indium telluride (In5Te6) (C2/m, No. 12), under biaxial strain of -1.5% in the (010) plane
functional: v2-sregTM
density of states within about 0.4 eV of the Fermi energy: 0.305 states/eV per atom

VTi2Si3C6 (P3m1, No. 156), uniaxial strain ε = +1% along [11-20]
functional: optB88-vdW
density of states within about 0.4 eV of the Fermi energy: 0.312 states/eV per atom

magnesium cobalt nickel oxide (MgCoNi3O8) (R-3m, No. 166), under biaxial strain of -3% in the (11-20) plane
functional: r2SCAN meta-GGA
density of states within about 0.4 eV of the Fermi energy: 0.602 states/eV per atom
energy difference ΔE with respect to the unstrained lattice: 14.33 meV per atom
average in-plane stress (tensile positive): -8.030 GPa

ruthenium indium oxide (RuInO4) (P21/c, No. 14)
functional: r2SCAN meta-GGA
density of states within about 0.4 eV of the Fermi energy: 0.216 states/eV per atom
spin polarization near the Fermi level: 49.86 %
highest spin moment of any atom: 1.944 μ_B

NbMo3Se7Te (P3m1, No. 156), under biaxial strain of +2% in the (0001) plane
functional: GFN1-xTB (tight binding)
remark: doubtful: the average over energy may be far from the value at the Fermi level itself, and can even change the other way
density of states within about 0.4 eV of the Fermi energy: 0.346 states/eV per atom

Mo2FePt9 intermetallic (P4/mmm, No. 123), using the Cr2FePt9 cell parameters
functional: BEEF-vdW
density of states within about 0.4 eV of the Fermi energy: 1.177 states/eV per atom
spin polarization near the Fermi level: -9.05 %
highest spin moment of any atom: 3.207 μ_B

Ti3MoRh2 intermetallic (P-3m1, No. 164)
functional: r2SCAN meta-GGA
density of states within about 0.4 eV of the Fermi energy: 0.492 states/eV per atom

Sn3CuPd2 (R-3c)
functional: DFT (PBEsol)
density of states within about 0.4 eV of the Fermi energy: 0.443 states/eV per atom

nickel vanadium oxide (NiVO4) (P2/c, No. 13)
functional: DFT (PBEsol)
density of states within about 0.4 eV of the Fermi energy: 0.441 states/eV per atom
spin polarization near the Fermi level: 34.23 %
highest spin moment of any atom: 0.596 μ_B

AuSbAs (P213, No. 198)
functional: r2SCAN meta-GGA
density of states within about 0.4 eV of the Fermi energy: 0.387 states/eV per atom
VRH shear modulus G: 30.83 GPa
aggregate Young's modulus Y (VRH): 83.03 GPa
stiffness matrix element C11: 143.7 GPa
stiffness matrix element C12: 63.40 GPa
stiffness matrix element C44: 25.82 GPa

CaGaAl intermetallic (P63/mmc, No. 194), using the CaGaSn cell parameters
functional: AM05
density of states within about 0.4 eV of the Fermi energy: 0.490 states/eV per atom

Ti6MoWFe4 (I4/mmm)
functional: SCAN
density of states within about 0.4 eV of the Fermi energy: 0.611 states/eV per atom

ruthenium cobalt silicide (RuCo3Si8) (Cmmm, No. 65), under 4 GPa pressure
functional: r2SCAN+rVV10
density of states within about 0.4 eV of the Fermi energy: 0.373 states/eV per atom

hafnium ruthenium germanide (HfRuGe) (Pnma, No. 62), under biaxial strain of +0.5% in the (100) plane
functional: r2SCAN+SOC
density of states within about 0.4 eV of the Fermi energy: 0.342 states/eV per atom

TaW3S4Se4 (Imm2, No. 44), under biaxial strain of -2.4% in the (010) plane
functional: rVV10
density of states within about 0.4 eV of the Fermi energy: 0.349 states/eV per atom
energy difference ΔE with respect to the unstrained lattice: 17.27 meV per atom
average in-plane stress (tensile positive): -5.721 GPa

Ni8AgAu3 intermetallic (P-6m2, No. 187), using the Ni8AgIn3 cell parameters
functional: HLE17
density of states within about 0.4 eV of the Fermi energy: 1.356 states/eV per atom
spin polarization near the Fermi level: -73.38 %
highest spin moment of any atom: 0.500 μ_B

TaNb10 intermetallic (C2/m, No. 12), +1.5% biaxial (001) strain at constant perpendicular cell length
functional: DFT (PBEsol)
density of states within about 0.4 eV of the Fermi energy: 1.426 states/eV per atom
energy difference ΔE with respect to the unstrained lattice: 8.509 meV per atom
average in-plane stress (tensile positive): 5.689 GPa

SrPdIn3Ga intermetallic (Cm, No. 8)
functional: DFT (PBEsol)
density of states within about 0.4 eV of the Fermi energy: 0.379 states/eV per atom

vanadium tin platinum sulfide (VSnPt2S8) (P3m1, No. 156)
functional: r2SCAN+rVV10
density of states within about 0.4 eV of the Fermi energy: 0.267 states/eV per atom
spin polarization near the Fermi level: 68.49 %
highest spin moment of any atom: 1.389 μ_B

Ru2Co3Si10 (R-3m), at 2.5 GPa
functional: r2SCAN meta-GGA
density of states within about 0.4 eV of the Fermi energy: 0.319 states/eV per atom

Zr3SnSe6Te2 (P1, No. 1), under 1 GPa pressure
functional: EV93
density of states within about 0.4 eV of the Fermi energy: 0.218 states/eV per atom

CoNiV2Sb4 (P-31m)
functional: GAM
density of states within about 0.4 eV of the Fermi energy: 0.788 states/eV per atom

osmium oxide (Os4O5) (Cmcm, No. 63)
functional: rev-vdW-DF2
density of states within about 0.4 eV of the Fermi energy: 0.613 states/eV per atom

BaCrS2O8 (R-3, No. 148)
functional: r2SCAN meta-GGA
density of states within about 0.4 eV of the Fermi energy: 0.233 states/eV per atom
spin polarization near the Fermi level: 100 %
highest spin moment of any atom: 3.762 μ_B

Ta3Nb4Co6 intermetallic (R-3m, No. 166), under biaxial strain of +1.5% in the (0001) plane
functional: DFT (PBEsol)
density of states within about 0.4 eV of the Fermi energy: 1.038 states/eV per atom
energy difference ΔE with respect to the unstrained lattice: 7.364 meV per atom
average in-plane stress (tensile positive): 5.941 GPa

Nb4Mo8IrRh3 intermetallic (Cm, No. 8), under biaxial strain of +3% in the (001) plane
functional: HSE06 hybrid DFT
density of states within about 0.4 eV of the Fermi energy: 0.752 states/eV per atom
energy difference ΔE with respect to the unstrained lattice: 44.36 meV per atom
average in-plane stress (tensile positive): 14.22 GPa

chromium molybdenum silicide (Cr3Mo3Si2) (R-3, No. 148), under 5 GPa pressure
functional: r2SCAN meta-GGA
density of states within about 0.4 eV of the Fermi energy: 0.576 states/eV per atom

CoCu3 intermetallic (Cmcm, No. 63), moments aligned in the same direction
functional: r2SCAN meta-GGA
density of states within about 0.4 eV of the Fermi energy: 0.589 states/eV per atom
spin polarization near the Fermi level: -44.63 %
highest spin moment of any atom: 1.937 μ_B

Ti3VC2P2 (P-6m2, No. 187), ordered, space group P-6m2, 15% unlike pairs
functional: r2SCAN meta-GGA
density of states within about 0.4 eV of the Fermi energy: 0.413 states/eV per atom
ΔE relative to the P3m1 configuration: 3.467 meV per atom

anticotunnite Mg2Si, uniaxially strained by +1.6% along [001], zero transverse strain
functional: BEEF-vdW
density of states within about 0.4 eV of the Fermi energy: 0.227 states/eV per atom
energy difference ΔE with respect to the unstrained lattice: 2.020 meV per atom
uniaxial stress σ (positive in tension): 1.879 GPa

TaCo3 intermetallic (R-3m, No. 166)
functional: BEEF-vdW
density of states within about 0.4 eV of the Fermi energy: 1.157 states/eV per atom

Fe2Co5Ni5 (C2/m), +0.5% biaxial strain in the (010) plane
functional: DFT (PBEsol)
density of states within about 0.4 eV of the Fermi energy: 1.060 states/eV per atom
spin polarization near the Fermi level: -56.75 %
highest spin moment of any atom: 2.661 μ_B
energy difference ΔE with respect to the unstrained lattice: 0.448 meV per atom
average in-plane stress (tensile positive): 1.382 GPa